- Hg2SeTe [P3m1], (11-20) surface, 6.9 Å film: GGA-PBE average nearest-neighbor distance ⟨d_NN⟩ 2.702 Å, film thickness t from the outermost nuclear positions 5.061 Å, shortest nearest-neighbor distance 2.634 Å
- TaNi₃(100) surface [Pmmn], 4.2 Å thick: GGA-PBE average nearest-neighbor distance ⟨d_NN⟩ 2.455 Å, film thickness t from the outermost nuclear positions 2.230 Å, shortest nearest-neighbor distance 2.452 Å
- platinum(001) surface, 3.9 Å thick: EAM (force field) surface energy σ 1.59 J m⁻²; vs lab value: Pt (Fm-3m): mean surface energy = 2.28 J/m² (polycrystal)
- TaWSe2Te2 [P3m1]: rev-vdW-DF2 near-Fermi-level density of states (DOS, window half-width ≈ 0.4 eV) 0.428 states/eV per atom
- MgB₂TiO₆ [R3̄], silver substituting for magnesium, substitution level 1/4: PET-OMat-S (machine-learned potential) energy of substitution 6.35 eV
- B₃PN₂ [Cmc2₁]: GGA-PBE estimated Vickers hardness (empirical correlation) 37.96 GPa, longitudinal sound velocity v_l (polycrystalline) 13.54 km s⁻¹, polycrystalline transverse sound velocity 8.774 km s⁻¹, elastic Debye temperature θ_D 1448 K
- Hf₃Ge₂(100) surface [P4/mbm], 3.6 Å thick: GGA-PBEsol surface energy σ 2.40 J m⁻²
- elemental silicon(111) surface, 9.5 Å thick hydrogen-passivated film: TPSS theoretical energy gap 1.23 eV; vs lab value: bulk Si (Fd-3m): band gap = 1.12 eV (298 K)